compound; space group; case; functional; remark; result
Rb2MoOCl5; I4mm; on the lattice of Cs2MoOCl5; HSE06; -; "average nearest-neighbour interatomic distance 2.537 Å; Rb-site bond length averaged over the 12 nearest neighbours 3.712 Å"
Pb4ZnSeTe4; R3m, No. 160; -; LDA; doubtful: the gap is so narrow that the bands may be inverted; effective mass of electrons 0.13 m_0
ordered In0.4Ga0.6N; R3m, No. 160; uniaxially strained by -0.5% along [11-20]; PET-MAD-S 1.6 (machine-learned potential); -; cell volume per atom 13 Å³/atom
Ba3ZrTi2O9; Amm2; -0.5% biaxial strain in the (001) plane; PBEsol; doubtful; directional harmonic mean hole mass ⟨1/m_h*⟩⁻¹ 1.349 m_0